Computed values

Crystal  Symmetry  System  Functional  Remark  Result
trigonal Al2Ta4CN  P-3m1  S(N) center, 1/4 substitution  HSE12+SOC  -  electronic density of states near the Fermi level (within about 0.4 eV) 0.290 states/eV per atom
monoclinic Ga2PtHf2  C2/m  -  DFT-r2SCAN  -  formation energy per atom -0.79 eV per atom
monoclinic Pb4Ru4YLa3Si4  Cm  -  DFT-PBEsol  -  electronic density of states near the Fermi level (within about 0.4 eV) 0.445 states/eV per atom; alloy formation enthalpy from the P21/m parent compounds LaRuPbSi and YRuPbSi 4.670 meV per atom
Ga2Nb3Ti  -  film with its surfaces parallel to the (010) planes, around 13 Å in thickness, indices relative to the ordered structure's axes, outermost Ga exchanged for In  DFT (LDA)  -  E_vac − EF 4.67 eV
hexagonal barium iridium trioxide  P6_3mc  (10-10) surface, 9.9 Å thick film  optB88-vdW  -  electronic density of states near the Fermi level (within about 0.2 eV) 0.459 states/eV per atom
orthorhombic Hg3STe2  Imm2  (100) surface, 8.9 Å thick film  DFT-HSE06  -  calculated band-gap energy 1.43 eV
tetragonal MoAl2O6  P4_2/mnm  (100) surface, 9.0 Å thick film  DFT-HSE06  -  VBM depth below vacuum 8.41 eV
orthorhombic vanadium(IV) oxide  Cmcm  (110) surface, 14.0 Å thick film  DFT-HSE06  -  largest atomic spin magnetic moment 1.607 μB
tetragonal Pd4ZrCa3  P4/mmm  (110) surface, 12.0 Å thick film  HISS  -  calculated band-gap energy 0.00 eV
hexagonal Cu6La2Sr  P6/mmm  -  PET-OMAD-S (machine-learned potential)  doubtful: it relaxed to a cell whose proportions differ from the given one's by over 8%  formation energy per atom -0.04 eV per atom
ZrTa2Ir9  P4/mmm  -  OFR2  -  electronic density of states near the Fermi level (within about 0.4 eV) 0.484 states/eV per atom
monoclinic NiCr3NbTa  P2/m  -  DFT-PBEsol  -  lattice constant a 4.940 Å; unit cell dimension b 4.703 Å; lattice constant c 6.818 Å; mass per unit volume 10.27 g cm⁻³; average nearest-neighbor distance 2.503 Å; average bond length from Ni to its 6 closest atoms 2.470 Å